Simulation summary

When lanthanum orthoarsenate (LaAsO4) (space group I41/amd) (at a pressure of 12 GPa) is calculated with LDA, the lattice constant a is 7.099 Å, the lattice constant c is 6.399 Å, the density is 5.721 g/cm³, the mean distance to the nearest neighbour is 1.786 Å and the change in volume is -7.321 %. We ran GGA-PBEsol on ordered Cd0.5Zn0.5Te (space group P3m1) and found that its lattice constant a is 4.422 Å, its lattice constant c is 7.324 Å, its density is 5.797 g/cm³ and its mean distance to the nearest neighbour is 2.679 Å. We ran GGA-PBEsol on intermetallic MnCuAlSn (space group P4mm) and found that its lattice constant a is 3.094 Å, its lattice constant c is 6.264 Å, its density is 7.316 g/cm³, its mean distance to the nearest neighbour is 2.623 Å, its shortest distance from Al to its first shell of neighbours is 2.561 Å and its longest distance from Al to its first shell of neighbours is 2.583 Å. We ran GGA-PBE on zinc-blende gallium bismide and found that its lattice constant a is 6.455 Å, its density is 6.883 g/cm³ and its mean distance to the nearest neighbour is 2.795 Å. When ordered SnS0.5Se1.5 (space group P3m1) (biaxial ε_∥ = +2%, (0001) plane) is calculated with PBE+D3(BJ), the lattice constant a is 3.873 Å, the lattice constant c is 11.63 Å, the density is 5.566 g/cm³, the mean distance to the nearest neighbour is 2.708 Å, the shortest distance from Sn to its first shell of neighbours is 2.650 Å and the longest distance from Sn to its first shell of neighbours is 2.741 Å. When ordered Sn0.75Ge0.25Te (space group R3m) (uniaxial strain ∥ [11-20]: -1.2%) is calculated with GGA-PBEsol, the lattice constant a is 8.773 Å, the lattice constant c is 10.95 Å, the density is 6.457 g/cm³, the mean distance to the nearest neighbour is 2.953 Å, the shortest distance from Ge to its first shell of neighbours is 2.854 Å and the longest distance from Ge to its first shell of neighbours is 2.863 Å. When intermetallic MnPtNi2 (space group Pmm2) (biaxial ε_∥ = -2.4%, (010) plane) is calculated with GGA-PBE, the lattice constant a is 3.592 Å, the lattice constant b is 3.833 Å, the lattice constant c is 7.208 Å, the density is 12.30 g/cm³, the mean distance to the nearest neighbour is 2.493 Å and the shortest distance from Pt to its first shell of neighbours is 2.547 Å. When CeOTe (space group P3m1) (biaxial ε_∥ = +0.8%, (11-20) plane) is calculated with GGA-PBE, the lattice constant a is 3.873 Å, the lattice constant c is 17.93 Å, the density is 6.110 g/cm³, the mean distance to the nearest neighbour is 2.655 Å, the shortest distance from O to its first shell of neighbours is 2.277 Å and the longest distance from O to its first shell of neighbours is 2.402 Å. We ran LDA on intermetallic NiCo5Pd2 (space group P3m1) and found that its lattice constant a is 2.534 Å, its lattice constant c is 16.17 Å, its density is 10.46 g/cm³, its mean distance to the nearest neighbour is 2.426 Å, its shortest distance from Co to its first shell of neighbours is 2.379 Å and its longest distance from Co to its first shell of neighbours is 2.582 Å. We ran GGA-PBEsol on PtPdNi2Si4 (platinum palladium nickel silicide) (space group Pm) and found that its lattice constant a is 5.346 Å, its lattice constant b is 3.418 Å, its lattice constant c is 5.797 Å, its density is 8.329 g/cm³, its mean distance to the nearest neighbour is 2.320 Å and its β of the conventional cell is 90.05 °. When NaBa3VO6 (sodium barium vanadium oxide) (space group R-3c) is calculated with PBE+U, the lattice constant a is 10.13 Å and the lattice constant c is 11.91 Å. When ordered WSi1.5Ge0.5 (space group Amm2) (biaxial ε_∥ = +2.4%, (001) plane) is calculated with r²SCAN, the lattice constant a is 4.695 Å, the lattice constant b is 4.695 Å, the lattice constant c is 7.835 Å, the density is 10.09 g/cm³, the mean distance to the nearest neighbour is 2.585 Å and the shortest distance from Si to its first shell of neighbours is 2.550 Å. We ran r²SCAN on KLaHfTiO6 (space group F-43m) (at 3 GPa) and found that its lattice constant a is 7.957 Å, its density is 6.598 g/cm³, its mean distance to the nearest neighbour is 2.125 Å, its shortest distance from Ti to its first shell of neighbours is 1.941 Å, its longest distance from Ti to its first shell of neighbours is 1.941 Å and its change in volume is -1.510 %. When GdRh4B4 (gadolinium rhodium boride) (space group P42/nmc) is calculated with PBE+U, the lattice constant a is 5.341 Å and the lattice constant c is 7.486 Å. In the lab, it shows a = 5.309, c = 7.417 Å (CeCo4B4 type). We ran GGA-PBE on high-temperature clinoenstatite (MgSiO3) (space group C2/c) (-0.5% uniaxial strain along [100]) and found that its lattice constant a is 10.13 Å, its lattice constant b is 8.852 Å, its lattice constant c is 5.366 Å, its density is 3.000 g/cm³, its mean distance to the nearest neighbour is 1.710 Å and its shortest distance from O to its first shell of neighbours is 1.607 Å. In the lab, unstrained MgSiO3 (enstatite, Pbca) shows a density of 3.21 g/cm³ (theoretical density). We ran GGA-PBEsol on intermetallic Fe4Co3Ni (space group P4/mmm) and found that its lattice constant a is 2.815 Å, its lattice constant c is 11.10 Å, its density is 8.660 g/cm³, its mean distance to the nearest neighbour is 2.422 Å, its shortest distance from Co to its first shell of neighbours is 2.415 Å and its longest distance from Co to its first shell of neighbours is 2.432 Å. We ran GGA-PBE on Pb3HfNb2O9 (lead hafnium niobium oxide) (space group Cmmm) (uniaxial strain ∥ [010]: +3%) and found that its lattice constant a is 5.701 Å, its lattice constant b is 17.95 Å, its lattice constant c is 4.091 Å, its density is 8.964 g/cm³, its mean distance to the nearest neighbour is 2.208 Å and its shortest distance from Nb to its first shell of neighbours is 2.029 Å. We ran GGA-PBE on intermetallic Ta2NbAl9 (space group Fmmm) (uniaxial strain ∥ [001]: -0.8%) and found that its lattice constant a is 5.461 Å, its lattice constant b is 8.605 Å, its lattice constant c is 16.24 Å, its density is 6.074 g/cm³, its mean distance to the nearest neighbour is 2.704 Å and its shortest distance from Ta to its first shell of neighbours is 2.704 Å. When Ti4Hf4CN7 (space group Amm2) (at a pressure of 5 GPa) is calculated with GGA-PBEsol, the lattice constant a is 4.353 Å, the lattice constant b is 8.713 Å, the lattice constant c is 8.715 Å, the density is 10.20 g/cm³, the mean distance to the nearest neighbour is 2.141 Å and the shortest distance from Hf to its first shell of neighbours is 2.149 Å. We ran rVV10 on B2NP (space group P-3m1) and found that its lattice constant a is 2.637 Å, its lattice constant c is 14.50 Å, its density is 2.534 g/cm³ and its mean distance to the nearest neighbour is 1.665 Å. When ordered Na0.25Li1.75O (space group P-43m) is calculated with GGA-PBE, the lattice constant a is 4.782 Å, the density is 2.058 g/cm³ and the mean distance to the nearest neighbour is 2.039 Å. When Co2CuAl3 (space group C2/m) (-1.2% biaxial strain in the (001) plane) is calculated with GGA-PBE, the lattice constant a is 10.98 Å, the lattice constant b is 2.706 Å, the lattice constant c is 5.107 Å, the density is 5.787 g/cm³, the mean distance to the nearest neighbour is 2.474 Å and the shortest distance from Al to its first shell of neighbours is 2.449 Å. When Ba8As4OH2 (space group I4/mmm) is calculated with GGA-PBEsol, the lattice constant a is 5.011 Å, the lattice constant c is 35.50 Å, the density is 5.276 g/cm³, the mean distance to the nearest neighbour is 2.800 Å, the shortest distance from Ba to its first shell of neighbours is 2.505 Å and the longest distance from Ba to its first shell of neighbours is 3.960 Å. When MgCdZnS3 (magnesium cadmium zinc sulfide) (space group P3m1) (biaxial ε_∥ = +1.2%, (0001) plane) is calculated with GGA-PBE, the lattice constant a is 4.066 Å, the lattice constant c is 19.62 Å, the density is 3.527 g/cm³, the mean distance to the nearest neighbour is 2.437 Å, the shortest distance from Zn to its first shell of neighbours is 2.354 Å and the longest distance from Zn to its first shell of neighbours is 2.452 Å.